{"formula": "MnNiTb2O6", "sg": "P2_1/c", "xc": "r2SCAN+U", "remark": "4f levels left out", "theoretical band gap Eg [eV]": 2.09}
{"formula": "PtCaTeO6", "sg": "P312", "case": "conduction-band electrons", "xc": "r2SCAN + SOC", "maximum S²σ/τ at 300 K [×10¹⁰ W/(m K² s)]": 13, "maximum S²σ/τ at 600 K [×10¹⁰ W/(m K² s)]": 26, "maximum S²σ/τ at 900 K [×10¹⁰ W/(m K² s)]": 30}